First-principles data

Formula; Case; Theory; Remark; Integrated IR absorption intensity per cell, polarised along the surface normal [km/mol]
Ru(0001) + 1/4 ML O (hcp hollows, 2×2); "band of the bend of CH bonded to two C and Pt (the 6th highest in wavenumber of 7 such; 2 modes per cell) at the reacting site after the step Pt(MeCp)Me3 → Pt(MeCp)Me2* + Me*, cell area 1.0 nm²"; rev-vdW-DF2; "not checked against measurements; the product may have lower forms"; 4.2